a-Ga2O3, Ga atom (bonded to 4 O; 3.01 Å from the defect) at an O vacancy holding two H (charge +2; as one H on metal and a hydroxyl; the missing O was bonded to 3 Ga; nearest metals Ga at 1.8 Å, Ga at 1.9 Å, Ga at 2.3 Å, Ga at 3.0 Å and Ga at 3.7 Å) by r2SCAN (remark: such values missed their lab check; a learned potential made the glass) => quadrupole coupling C_Q of ⁷¹Ga 14.5 MHz, field-gradient asymmetry η 0.74
gallium zinc oxide (amorphous, 5 Ga per 1 Zn), Ga atom (bonded to 4 O; 3.96 Å from the defect) at interstitial H (charge -1; as a hydroxyl; nearest metals Ga at 2.4 Å, Ga at 2.6 Å, Zn at 2.6 Å, Ga at 2.7 Å and Zn at 2.9 Å) by LAK on r2SCAN geometries (remark: such values missed their lab check; a learned potential made the glass; metals trap two of the electrons; includes a lasting rearrangement of the glass) => quadrupole coupling C_Q of ⁷¹Ga 10.6 MHz